Calculated properties

TiSi2 (Fddd), interstitial Ti, with a the shortest axis and c the longest by RPBE + dilute-defect thermodynamics (remark: not checked against measurements; a host atom left its site as it relaxed) -> effective formation energy at low temperature (stoichiometric crystal) 3.78 eV
AlRe2 (I4/mmm), aluminum-on-rhenium antisite defect by RPBE + dilute-defect thermodynamics (remark: not checked against measurements) -> effective formation energy at low temperature (stoichiometric crystal) 1.30 eV
Rh2Si (Pnma), missing rhodium atom, 4c Rh position, closest atom Si at 2.47 Å by r²SCAN + dilute-defect thermodynamics (remark: not checked against measurements) -> effective formation energy at low temperature (stoichiometric crystal) 1.42 eV
Ru2Si (Pnma), silicon-on-ruthenium antisite defect, 4c Ru position, closest atom Si at 2.44 Å by RPBE + dilute-defect thermodynamics (remark: not checked against measurements) -> effective formation energy at low temperature (stoichiometric crystal) 1.17 eV
CuAl (C2/m), Cu on Al's site, the 4i Al site whose nearest neighbor is Cu at 2.43 Å, cell with β = 125° by r²SCAN + dilute-defect thermodynamics (remark: not checked against measurements) -> effective formation energy at low temperature (stoichiometric crystal) 0.79 eV
AlIr (Pm-3m), aluminum-on-iridium antisite defect by PBEsol + dilute-defect thermodynamics (remark: not checked against measurements; defects are too plentiful for the dilute model) -> effective formation energy at low temperature (stoichiometric crystal) 2.99 eV
Al3Cu2 (P-3m1), copper-on-aluminum antisite defect, crystallographic position 2d, occupied by Al in the ideal crystal by PBEsol + dilute-defect thermodynamics (remark: not checked against measurements) -> effective formation energy at low temperature (stoichiometric crystal) 0.25 eV
HfSi2 (Cmcm), native silicon interstitial by RPBE + dilute-defect thermodynamics (remark: not checked against measurements) -> effective formation energy at low temperature (stoichiometric crystal) 3.37 eV
Al3Os2 (I4/mmm), aluminum-on-osmium antisite defect by RPBE + dilute-defect thermodynamics (remark: not checked against measurements) -> effective formation energy at low temperature (stoichiometric crystal) 1.29 eV
VAl3 (I4/mmm), missing vanadium atom, tetragonal D0_22-ordered, space group I4/mmm (No. 139) by PBEsol + dilute-defect thermodynamics (remark: not checked against measurements) -> effective formation energy at low temperature (stoichiometric crystal) 1.29 eV
MoAl5 (R-3c), missing aluminum atom, crystallographic Al site with multiplicity 12 and Wyckoff letter c by r²SCAN + dilute-defect thermodynamics (remark: not checked against measurements) -> effective formation energy at low temperature (stoichiometric crystal) 1.15 eV
NiSi (Pnma), native silicon interstitial, forcing a single Ni atom off its regular site by r²SCAN + dilute-defect thermodynamics (remark: not checked against measurements) -> effective formation energy at low temperature (stoichiometric crystal) 3.05 eV
RuAl (Pm-3m), Ru on Al's site by RPBE + dilute-defect thermodynamics (remark: not checked against measurements) -> effective formation energy at low temperature (stoichiometric crystal) 1.04 eV
Al2Pt (Fm-3m), native platinum interstitial by r²SCAN + dilute-defect thermodynamics (remark: not checked against measurements) -> effective formation energy at low temperature (stoichiometric crystal) 0.55 eV